Calculated properties

Compound & Space group & System & Method & Remark & Result \\
\hline
Na2NiPbO4 & P2/m, no. 10 & F dopant on an O site (next to 3 Na, 2 Ni and 1 Pb), doped with 25% fluorine & r²SCAN & - & net spin moment of the cell 1 μB; largest spin moment on one atom 0.354 μB \\
ZrVI6 & P-31m, no. 162 & Se dopant on an I site, 1 in every 18 substituted & r²SCAN & not the ground state; doubtful: it includes the strain energy of another functional's geometry & substitution energy 0.79 eV \\
BeH2O2 & P212121 & B substituting for Be, 1 in 8 & HSE06 & doubtful: it includes the strain energy of another functional's geometry & substitution energy 4.66 eV \\
FeNi3P2 & C2/c, no. 15 & - & PBEsol & doubtful: it relaxed to a cell whose proportions differ from the given one's by over 8% & volume 11.0 Å³ per atom \\